DFT results

* AgInCr4Se8 (F-43m): DFT (r2SCAN) (remark: may be too low, without LO-TO splitting) highest phonon frequency 290 cm-1
* CuLa3O2S3 (Pnma, No. 62): DFT (r2SCAN) rms displacement at 298 K (La, a) 0.079 Å, rms displacement at 298 K (La, b) 0.073 Å, rms displacement at 298 K (La, c) 0.080 Å, rms displacement at 298 K (Cu, a) 0.105 Å, rms displacement at 298 K (Cu, b) 0.110 Å, rms displacement at 298 K (Cu, c) 0.107 Å
* RhAlF6 (R-3, No. 148), electrons as charge carriers: HSE06+SOC Seebeck coefficient at 300 K (doping 1e+18 per cm³) -771 μV/K, Seebeck coefficient at 300 K (doping 1e+19 per cm³) -573 μV/K, Seebeck coefficient at 300 K (doping 1e+20 per cm³) -375 μV/K, Seebeck coefficient at 300 K (doping 1e+21 per cm³) -184 μV/K
* Mg2HgTe3 (Cc): r2SCAN and r2SCAN+rVV10 electronic permittivity 6.59, ionic permittivity 3.97, refractive index 2.57, birefringence 0.043, reflectance below the gap 0.193, electronic polarisability 31.5 Å³ per formula unit
* InSeO3F (P21/m, No. 11): DFT (r2SCAN) formation energy -1.6 eV per atom
* PbO (Pnma), at 300 K: r2SCAN+rVV10 median speed (heat carriers along the best direction) 1.9 km/s, median lifetime (heat carriers along the best direction) 5.8 ps
* L12 Cu3Pd (Pm-3m, No. 221): DFT (r2SCAN) strongest Raman line efficiency 0 ×10⁻⁹ per cm per sr, total Raman efficiency 0 ×10⁻⁹ per cm per sr
* Ag2S (Cmcm, No. 63): r2SCAN+SOC undoped Seebeck coefficient (900 K) -328 μV/K
* PtCu2Y2Ba3O10 (C2/m, No. 12): DFT (r2SCAN) isochoric specific heat at 298 K 0.347 J/(g K)
* delafossite InCuO2: hybrid DFT (HSE06) electronic permittivity 4.35, refractive index 2.09, birefringence 0.172, reflectance below the gap 0.124, electronic polarisability 6.89 Å³ per formula unit
* ScPSe2S2 (P-1): r2SCAN+rVV10 (remark: without LO-TO splitting) highest zone-center phonon 547 cm⁻¹
* Y3BiO7 (P-1), holes: r2SCAN+SOC Seebeck coefficient at 600 K (doping 1e+18 per cm³) 765 μV/K, Seebeck coefficient at 600 K (doping 1e+19 per cm³) 567 μV/K, Seebeck coefficient at 600 K (doping 1e+20 per cm³) 369 μV/K, Seebeck coefficient at 600 K (doping 1e+21 per cm³) 176 μV/K
* Ba2H3Br (P-3m1), electrons: r2SCAN+SOC highest power factor over relaxation time (with a coefficient of at least 100 microvolt per K, 600 K) 34 ×10¹⁰ W/(m K² s)
* CdHo2S4 (Fd-3m, No. 227), at a temperature of 300 K: r2SCAN+rVV10 lattice thermal conductivity 5.9 W/(m K), isotopically pure lattice thermal conductivity 5.9 W/(m K), lattice thermal conductivity in 100 nm grains 2.6 W/(m K), lattice thermal diffusivity 3.8 mm²/s, isochoric heat capacity 1.55 MJ/(m³ K), heat capacity weighted anharmonic linewidth percent of frequency 1.7
* RhInSr3O6 (R-3c, No. 167), at a temperature of 600 K: DFT (r2SCAN) cubic forces at classical thermal displacements percent of harmonic 21, four phonon percent of heat carrying phonons scattering 8, tunnelling percent of conductivity 19
* Ca3Al3SbSi2O14 (P321), electrons: HSE06+SOC highest power factor over relaxation time (300 K) 2.9 ×10¹⁰ W/(m K² s), highest power factor over relaxation time (600 K) 7.8 ×10¹⁰ W/(m K² s), highest power factor over relaxation time (900 K) 13 ×10¹⁰ W/(m K² s)
* ZrS3 (P21/m), at 600 K: r2SCAN+rVV10 lattice thermal conductivity (a) 5.2 W/(m K), lattice thermal conductivity (b) 10 W/(m K), lattice thermal conductivity (c) 0.95 W/(m K)
* EuGe2-type SrGe2, electrons as charge carriers: r2SCAN+SOC (remark: The undoped crystal's own electrons and holes change the coefficient by 10 μV/K or more up to 10²¹ per cm³ at 300 K, up to 10²¹ at 600 K and up to 10²¹ at 900 K, and the second set's often at heavier doping and lower temperature too. Those values hang on the overlap, and on giving electrons and holes the same relaxation time. r2SCAN can close a real gap. HSE06 gives these bands no gap) highest power factor over relaxation time (300 K) 8.5 ×10¹⁰ W/(m K² s), highest power factor over relaxation time (600 K) 36 ×10¹⁰ W/(m K² s), highest power factor over relaxation time (900 K) 72 ×10¹⁰ W/(m K² s)
* VCaP2O7 (P-1, No. 2), at a temperature of 300 K: r2SCAN+U frequency below which heat is carried (50%) 74 cm-1, frequency below which heat is carried (90%) 244 cm-1
* Sr2ScSbO6 (P21/c), at 300 K: DFT (r2SCAN) lattice thermal conductivity (a) 3.4 W/(m K), lattice thermal conductivity (b) 3.8 W/(m K), lattice thermal conductivity (c) 3.3 W/(m K)
* ZrMgO3 (R-3, No. 148), electrons as charge carriers: r2SCAN+SOC highest power factor over relaxation time (300 K) 30 ×10¹⁰ W/(m K² s), highest power factor over relaxation time (600 K) 35 ×10¹⁰ W/(m K² s), highest power factor over relaxation time (900 K) 36 ×10¹⁰ W/(m K² s)
* NaRbS (P4/nmm, No. 129): r2SCAN+rVV10 highest phonon frequency 279 cm-1, highest longitudinal phonon frequency at gamma 279 cm-1, mean phonon frequency 141 cm-1, Debye temperature of the mean phonon frequency 271 K, widest phonon gap 0 cm-1, zero point energy 26.2 meV/atom
* Rb2SiS3 (C2/m, No. 12), hole transport: r2SCAN+SOC Seebeck coefficient at 600 K (doping 1e+18 per cm³) 767 μV/K, Seebeck coefficient at 600 K (doping 1e+19 per cm³) 569 μV/K, Seebeck coefficient at 600 K (doping 1e+20 per cm³) 371 μV/K, Seebeck coefficient at 600 K (doping 1e+21 per cm³) 177 μV/K
* Mg2SiO4 (P-3m1, No. 164): DFT (r2SCAN) mean on site force constant (Mg) 177 N/m, mean on site force constant (Si) 736 N/m, mean on site force constant (O) 294 N/m